- NbWReS6 (niobium tungsten rhenium sulfide), 2D sheet, +3.6% equibiaxial in-plane strain: PET-OMAD-S+D3(BJ) (machine-learned potential) strain energy 33.96 meV/atom, average in-plane stress (tensile positive) 4.975 N/m
- Al2AsSb in R3m, -1.6% biaxial strain in the (0001) plane: PET-OMat-S+D3(BJ) (machine-learned potential) strain energy 5.448 meV/atom, avg. in-plane stress (+ = tension) -2.151 GPa
- Ti3Hf3N4O6 in Cm, #8, (001)-plane biaxial strain: +2.4%, cell clamped out of plane: SevenNet-l3i5+D3(BJ) (machine-learned potential) strain energy 19.52 meV/atom, avg. in-plane stress (+ = tension) 9.648 GPa
- Ga3CdZn2Sc3O12 in Cm, #8, ε_[010] = -3%, uniaxial: PET-OMAD-S (machine-learned potential) strain energy 5.521 meV/atom, tension-positive uniaxial stress -5.168 GPa
- In8P7As in R3, -2.4% uniaxial strain along [0001]: r2SCAN strain energy 4.223 meV/atom, tension-positive uniaxial stress -2.327 GPa
- Na2MgSn in P63/mmc, -1% uniaxial strain along [0001]: WC strain energy 0.353 meV/atom, tension-positive uniaxial stress -0.410 GPa
- SiGe in Pmma, -3% biaxial strain in the (010) plane, other dimensions held: GFN1-xTB (tight binding) strain energy 25.74 meV/atom, avg. in-plane stress (+ = tension) -6.316 GPa
- KLiTe (potassium lithium telluride) in P4/nmm, #129, biaxially strained by +3% in the (001) plane: rev-vdW-DF2 strain energy 5.926 meV/atom, avg. in-plane stress (+ = tension) 1.055 GPa
- TiSn2S3Se3 in P3m1, +2.4% biaxial strain in the (0001) plane: PBE+D3(BJ) strain energy 10.20 meV/atom, avg. in-plane stress (+ = tension) 3.050 GPa
- MnCr2O4 in I41md, +3% biaxial strain in the (100) plane: PBEsol (remark: doubtful) strain energy 14.46 meV/atom
- Sc2O3 in R-3c, -3% uniaxial strain along [1-100]: rev-vdW-DF2 strain energy 7.805 meV/atom, tension-positive uniaxial stress -7.083 GPa
- Mg2ZnO3 in I4/mmm, -1.6% biaxial strain in the (001) plane: SevenNet-0 (machine-learned potential) strain energy 4.277 meV/atom, avg. in-plane stress (+ = tension) -4.506 GPa
- rhombohedral Sb in R-3m, +2% uniaxial strain along [11-20]: PBE strain energy 2.221 meV/atom, tension-positive uniaxial stress 1.176 GPa
- intermetallic FeCdIn8 in C222, #21, sheared by +5.4% between the [010] and [100] axes: MACE-MPA-0 (machine-learned potential) strain energy 0.910 meV/atom, shear stress component 0.194 GPa
- Cd2Zn2SeTe3 in R3m, #160, biaxially strained by -1.2% in the (0001) plane: Stillinger-Weber (force field) strain energy 2.454 meV/atom, avg. in-plane stress (+ = tension) -1.098 GPa
- Ba2YCu3O8 (barium yttrium copper oxide) in P4/mmm, #123, biaxially strained by -3% in the (001) plane: SevenNet-l3i5 (machine-learned potential) strain energy 20.86 meV/atom, avg. in-plane stress (+ = tension) -9.014 GPa
- PtPdNi2Ge4 (platinum palladium nickel germanide) in Pm, #6, ε_[010] = -2.4%, uniaxial: PBEsol (remark: doubtful) strain energy 2.572 meV/atom
- LaAgOS in P3m1, +3.6% uniaxial strain along [1-100], other dimensions held: PET-OMAD-S (machine-learned potential) strain energy 10.72 meV/atom, tension-positive uniaxial stress 3.847 GPa
- NiPdRh4S8 (nickel palladium rhodium sulfide) in F-43m, #216, biaxially strained by +2.4% in the (001) plane: PET-OMat-S (machine-learned potential) strain energy 7.238 meV/atom, avg. in-plane stress (+ = tension) 2.829 GPa
- W2Se3Te in P3m1, #156, biaxially strained by +1% in the (0001) plane: PET-OMat-S+D3(BJ) (machine-learned potential) strain energy 2.667 meV/atom, avg. in-plane stress (+ = tension) 1.986 GPa
- MgCdZn2O4 (magnesium cadmium zinc oxide) in P3m1, #156, biaxially strained by +2.25% in the (11-20) plane: SevenNet-l3i5 (machine-learned potential) strain energy 7.129 meV/atom, avg. in-plane stress (+ = tension) 3.863 GPa
- Sc2Ge2Te5 in P-3m1, #164, biaxially strained by +1.5% in the (0001) plane: LDA strain energy 3.521 meV/atom, avg. in-plane stress (+ = tension) 1.359 GPa
- Bi3Se4 (bismuth selenide) in R-3m, #166, ε_[11-20] = -0.8%, uniaxial: GFN1-xTB (tight binding) strain energy -1.362 meV/atom, tension-positive uniaxial stress 1.190 GPa
- Hf2ZrTiO8 (hafnium zirconium titanium oxide) in Pmm2, #25, (001)-plane biaxial strain: +2%, cell clamped out of plane: PBE (remark: doubtful) strain energy 11.99 meV/atom